Calculated properties

Ag1 Nb1 O4 Rb2 [I-4] by r²SCAN with spin–orbit coupling → r²SCAN bandgap including SOC 2.54 eV
RuSbO4 [P21/c] by r²SCAN → electron effective mass along the b axis 2.0 m₀, me* along c 2.4 m₀
Co1 Cu2 Ni9 [P4/mmm] by r²SCAN → B0 210 GPa
Au2 Rh1 Sc1 [P4/mmm] by r²SCAN → density of electronic states at εF 0.18 per eV per atom
EuAcAl3O7 [P21] by r²SCAN → magnetic moment at the Eu site 6.74 μ_B
MgCu4Al8 [I4/mmm] by r²SCAN → real part of the dielectric constant at a wavelength of 633 nm -16, Im(ε) at 633 nm 43
F6 Na2 Se1 [P-31m] by r²SCAN → mh* (ab plane) 5.8 m₀, effective hole mass along the crystallographic c axis 2.7 m₀
Cs5LiAs2 [P63/mmc] by HSE06 → calculated band-gap energy 0.70 eV